Computed values

r2SCAN run on LaRhGe [P21/c], neutral La vacancy, La-rich finished: formation energy E_f = 3.4 eV
r2SCAN run on chalcopyrite MgSiP2, neutral vacancy on the Mg sublattice (VMg), μ_Mg at the Mg-rich limit finished: formation energy E_f = 4.3 eV
r2SCAN run on Ba2PbO4 [Pbam, #55], neutral vacancy on the Pb sublattice (VPb), μ_Pb at the Pb-rich limit finished: formation energy E_f = 6.3 eV
r2SCAN+U run on ZnV3O7 [Pnma], neutral V vacancy, V-rich finished: formation energy E_f = 5.5 eV
r2SCAN run on Ca3LaMn2O8 [Amm2], neutral O vacancy, O-rich finished: formation energy E_f = 4.1 eV
LDA run on SrAu2Ge2 [I4/mmm, #139], neutral vacancy on the Sr sublattice (VSr), μ_Sr at the Sr-rich limit finished: formation energy E_f = 3.8 eV
r2SCAN run on Mn3Ir5 [Cmmm, #65], neutral vacancy on the Ir sublattice (VIr), μ_Ir at the Ir-rich limit finished: formation energy E_f = 1.8 eV
HSE06 run on LN-type ZnTiO3, neutral vacancy on the O sublattice (VO), μ_O at the O-rich limit finished: formation energy E_f = 5.2 eV
r2SCAN run on Nd2Hf2O7 [Fd-3m], neutral O vacancy, O-rich finished: formation energy E_f = 6.6 eV
r2SCAN run on orthorhombic Al2Mo3O12, neutral vacancy on the O sublattice (VO), μ_O at the O-rich limit finished: formation energy E_f = 5.2 eV
r2SCAN run on PdCu4 [P42/m, #84], neutral vacancy on the Pd sublattice (VPd), μ_Pd at the Pd-rich limit finished: formation energy E_f = 1.6 eV
r2SCAN run on L11 NiCu, neutral vacancy on the Ni sublattice (VNi), μ_Ni at the Ni-rich limit finished: formation energy E_f = 1.5 eV
PBEsol run on Ba2NiScPO3 [P4/nmm, #129], neutral vacancy on the O sublattice (VO), μ_O at the O-rich limit finished: formation energy E_f = 5.7 eV
PBEsol run on NaNiAsO4 [R-3, #148], neutral vacancy on the O sublattice (VO), μ_O at the O-rich limit finished: formation energy E_f = 2.2 eV
r2SCAN run on Mg3HgO4 [Pm-3m, #221], neutral vacancy on the O sublattice (VO), μ_O at the O-rich limit finished: formation energy E_f = 0.9 eV
r2SCAN+U run on MgNi3O4 [Pm-3m, #221], neutral vacancy on the O sublattice (VO), μ_O at the O-rich limit finished: formation energy E_f = 4.6 eV
r2SCAN run on monoclinic wolframite ScNbO4, neutral vacancy on the Sc sublattice (VSc), μ_Sc at the Sc-rich limit finished: formation energy E_f = 13.9 eV
r2SCAN run on double perovskite LiLa2RuO6, neutral vacancy on the O sublattice (VO), μ_O at the O-rich limit finished: formation energy E_f = 4.1 eV
r2SCAN run on NaNb3O8 [Ibam], neutral Nb vacancy, Nb-rich finished: formation energy E_f = 13.1 eV
r2SCAN run on tetragonal scheelite BiVO4 [I41/a], neutral O vacancy, O-rich finished: formation energy E_f = 3.9 eV
r2SCAN run on CsAlTe3 [P21/c, #14], neutral vacancy on the Al sublattice (VAl), μ_Al at the Al-rich limit finished: formation energy E_f = 2.7 eV
r2SCAN run on TaNb4C5 [Immm], neutral C vacancy, C-rich finished: formation energy E_f = 0.1 eV
r2SCAN run on β-NaFeO2-type ZnGeN2, neutral vacancy on the Zn sublattice (VZn), μ_Zn at the Zn-rich limit finished: formation energy E_f = 5.4 eV
HSE06 run on alpha-GaAsO4 [P3121, #152], neutral vacancy on the O sublattice (VO), μ_O at the O-rich limit finished: formation energy E_f = 2.8 eV